Simulation summary

| Crystal | Symmetry | Method | Result |
|---|---|---|---|
| SrCo6Ga12 | R-3m | r²SCAN | DOS at the Fermi level 0.49 per eV per atom |
| Ba3Au2Bi2 | C2/m | r2SCAN+rVV10 | barium 5d density of states at the Fermi energy per eV per barium atom 0.43; gold 5d density of states at the Fermi energy per eV per gold atom 0.050; bismuth 6s density of states at the Fermi energy per eV per bismuth atom 0.036; bismuth 6p density of states at the Fermi energy per eV per bismuth atom 0.67 |
| Fe9ZnGe2 | I4/mmm | r²SCAN | DOS at the Fermi level 0.50 per eV per atom |
| CsK3ZnSb2 | P6_3/mmc | r2SCAN+rVV10 | n(Sb 5s) per atom summed over filled states 1.8; occupied Sb 5s band center relative to the valence band maximum -7.94 eV; n(Sb 5p) per atom summed over filled states 4.7; occupied Sb 5p band center relative to the valence band maximum -0.80 eV |
| Bi25GaO39 | P1 | r²SCAN | hydrostatic pressure coefficient of the energy gap -41.4 meV/GPa; calculated V(dE_g/dV) 2.00 eV; bulk modulus −V(∂P/∂V) 48.2 GPa |
| Bi2CoTiO6 | R3 | r2SCAN+U | effective mass of electrons in the (001) plane 2.0 m0; electron effective mass along [001] 0.96 m0 |
| CuMnGaSe3 | Cm | r²SCAN | nearest-neighbour Ga–Se distance 2.38 Å; nearest-neighbour Cu–Se distance 2.39 Å; nearest-neighbour Mn–Se distance 2.51 Å |
| C7H17NaO10 | P2_1 | r2SCAN+rVV10 | hole density-of-states effective mass 13 m0; valence-band effective DOS at 300 K 1.2e+21 cm^-3; VB1–VB2 splitting 0.00 eV |
| LaNiIn2 | Cmcm | r²SCAN | modulus of rigidity 28.4 GPa; Young's modulus (Y) 75.4 GPa; Poisson's ratio (μ) 0.33; volumetric mass density 7.81 g cm⁻³; bulk modulus −V(∂P/∂V) 68.8 GPa; elastic anisotropy index Aᵁ 1.3 |
| AcAgMgTe3 | P21/m | r2SCAN+rVV10 | E_form -1.2 eV atom⁻¹ |
| Hf2ZrNi4P4 | Pm | r²SCAN | hafnium 5d density of states at the Fermi energy per eV per hafnium atom 0.27; zirconium 4d density of states at the Fermi energy per eV per zirconium atom 0.29; nickel 3d density of states at the Fermi energy per eV per nickel atom 0.19; phosphorus 3p density of states at the Fermi energy per eV per phosphorus atom 0.068 |
| IrSn2 | Fm-3m | r²SCAN | mean Bader charge on iridium atoms -1.39 e; mean Bader charge on tin atoms 0.69 e |
| Ta6IrSb | Pm-3 | r²SCAN | CIELAB lightness L* 83; CIE a* 1; yellowness (b*) 6; colour coordinate C* (CIELAB) 6 |
| TiW | Amm2 | r²SCAN | n(Ti 3d) per atom summed over filled states 2.9; Ti 3d-band center vs. E_F (occupied states) -1.47 eV; n(W 5d) per atom summed over filled states 5.1; W 5d-band center vs. E_F (occupied states) -2.12 eV |
| Ti2OsPdSb2 | I-42d | r2SCAN shifted to the HSE06 gap | static index of refraction (electronic only) 4.23; optical dielectric constant 17.9; 589 nm refractive index 5.57; double refraction at long wavelengths 0.017; birefringence Δn at 589 nm 0.539; optical absorption edge at 1 μm⁻¹ (direct transitions only) 1.44 eV |
| NaTl2CrF6 | Fm-3m | r2SCAN+U | average electron effective mass 0.80 m0 |
| SrRhPdSn2 | I-4m2 | r²SCAN | N(E_F) with SOC 0.60 per eV per atom |
| Mn3CoRu2As3 | Amm2 | r²SCAN | E_form -0.3 eV atom⁻¹ |
| Ba3PdSn3 | C2/m | r²SCAN | N(E_F) with SOC 0.26 per eV per atom |
| GdTmCl6 | C2 | r2SCAN+rVV10 | site-projected moment m(Gd), neglecting Tm-4f moments 6.95 μ_B |
| ZrNbSi2 | Pmc21 | r²SCAN | average volume per atom 16 Å³/atom |
| La4N2SeS2 | C2/m | r2SCAN+rVV10 | E_form -2.1 eV atom⁻¹ |
| SrAu11Sn | C2/m | r²SCAN | n(Au 5d) per atom summed over filled states 9.8; Au 5d-band center vs. E_F (occupied states) -4.45 eV; n(Sn 5s) per atom summed over filled states 1.6; Sn 5s-band center vs. E_F (occupied states) -8.12 eV; n(Sn 5p) per atom summed over filled states 3.0; Sn 5p-band center vs. E_F (occupied states) -4.21 eV |
| Ca2Zn5Al3 | P-4m2 | r²SCAN | calcium 3d density of states at the Fermi energy per eV per calcium atom 0.52; zinc 3d density of states at the Fermi energy per eV per zinc atom 0.010; aluminum 3p density of states at the Fermi energy per eV per aluminum atom 0.39 |
| Cs3Rb(O2)4 | I-42m | r2SCAN+rVV10 shifted to the HSE06 gap | refractive index at 589 nm (E ⊥ c) 1.59; real part of the refractive index for E ∥ c at 589 nm 1.60 |
| Ti2PdBi | P-3m1 | r2SCAN+rVV10 | V_zz at the Pd nucleus 6.09 ×10²¹ V/m²; electric field gradient asymmetry η at the palladium nucleus 0.00; absolute value of the nuclear quadrupole coupling constant of palladium 97.2 MHz; max. NQR freq. (Pd) 29.1 MHz; V_zz at the Bi nucleus -14.3 ×10²¹ V/m²; electric field gradient asymmetry η at the bismuth nucleus 0.00 |
| C10H16CoO10 | P-1 | r2SCAN+U+rVV10 | effective mass of holes at 4° to the bc-plane normal 2.8 m0; b-axis hole effective mass 10 m0 |
| Y2Nb3Si4 | P2_1/c | r²SCAN | mean Bader charge on yttrium atoms 1.56 e; mean Bader charge on niobium atoms 0.75 e; mean Bader charge on silicon atoms -1.34 e |
| Mg2NiRhGe2 | Ibam | r²SCAN | nearest-neighbour Ni–Ge distance 2.42 Å; nearest-neighbour Rh–Ge distance 2.50 Å; nearest-neighbour Mg–Ge distance 2.76 Å |
| MgAlF5 | C2/c | r²SCAN | C44 20.5 GPa; C55 84.4 GPa; C66 31.4 GPa; C15 64.2 GPa; C25 -18.6 GPa; C35 -13.8 GPa |
| Mg4Ni | Ibam | r²SCAN | width of the energy range where the principal components of Re ε differ in sign 0.00 eV; average interband contribution to Im(ε) in the 800–2500 nm range 49 |
| TiPd6Au | P4/mmm | r²SCAN | V_zz at the Ti nucleus -1.80 ×10²¹ V/m²; electric field gradient asymmetry η at the titanium nucleus 0.00; absolute value of the nuclear quadrupole coupling constant of titanium 10.8 MHz; max. NQR freq. (Ti) 2.31 MHz |